{"compound": "Ca1 F1 N1 O1 Sr2", "space_group": "Imm2, No. 44", "method": "r2SCAN", "B0 [GPa]": 80}